Simulation summary

Within r²SCAN, harmonic, perovskite BaZrS3 (space group Pnma) (element: Ba) is found to have a square root of the one-axis MSD of barium atoms at 298 K calculated with the r²SCAN functional of 0.101 Å.